Simulation summary

formula; symmetry; system; theory; remark; surface energy per unit area [J m⁻²]; measured
rock salt barium monoxide; Fm-3m, no. 225; (110) slab, film 7.8 angstroms in thickness; AM05; -; 0.72; -
TiTaC2; R-3m, no. 166; (10-10) slab, film 5.4 angstroms in thickness; PET-OMAD-S (machine-learned potential); -; 4.14; -
Au3Cu; P4/mmm, no. 123; (110) slab, film 4.1 angstroms in thickness; GGA-PBEsol; -; 1.33; -
InGaSbAs; P3m1; (11-20) surface, 6.4 Å film; LDA; -; 0.46; -
GeSiO4; Cmmm, no. 65; (010) slab, film 9.3 angstroms in thickness; rigid-ion Morse (force field); -; 1.95; -
Co; Fm-3m; (110) surface, 4.9 Å film; GGA-PBEsol; doubtful: it includes the strain energy of another functional's geometry; 3.46; Co (Fm-3m): mean surface energy = 1.95 J/m² (solid-vapour, near melting point)
Mg2Cl3Br; P-6m2, no. 187; (11-20) slab, film 4.3 angstroms in thickness; PBE+D3(BJ); doubtful: it includes the strain energy of another functional's geometry; 0.14; -
Ni3In2Bi2; C2/m, no. 12; (001) slab, film 10.2 angstroms in thickness; GGA-PBEsol; -; 0.70; -
molybdenum diarsenide (MoAs2); I4/mmm, no. 139; (100) slab, film 8.4 angstroms in thickness; LDA; doubtful: it includes the strain energy of another functional's geometry; 1.24; -
monoclinic cupric fluoride; P21/c, no. 14; (001) slab, film 9.4 angstroms in thickness; GGA-PBE; -; 0.53; -
CePd2Ga2; P4/nmm, no. 129; (100) slab, film 4.2 angstroms in thickness; MACE-MPA-0 (machine-learned potential); -; 0.99; -
HgPb2Sn; Cm; (010) surface, 3.4 Å film; PET-OMAD-S (machine-learned potential); doubtful; 0.42; -